The recoil ejection of F from the surface of HF-dosed clean amorphous InGaZnO4, 3.4 HF/nm² (individual trajectory of fluorine recoiling perpendicularly outward from 0.90 Å below the slab's highest atom, initial kinetic energy 6.529 eV, 1 F–In bond to the surface, 0 K, 1.16 nm² cell) was studied in r2SCAN molecular dynamics (remark: the fragment may still share charge with the slab where its flight was stopped; a learned potential made the glass), where its site-projected magnetic moment of the F (atomic spheres) at 6.73 fs equals 0.00 μB, its site-projected magnetic moment of the F (atomic spheres) at 14.03 fs equals 0.00 μB, its site-projected magnetic moment of the F (atomic spheres) at 20.78 fs equals 0.00 μB, its site-projected magnetic moment of the F (atomic spheres) at 29.66 fs equals 0.00 μB, its site-projected magnetic moment of the F (atomic spheres) at 40.16 fs equals 0.29 μB and its site-projected magnetic moment of the F (atomic spheres) at 50.66 fs equals 0.36 μB.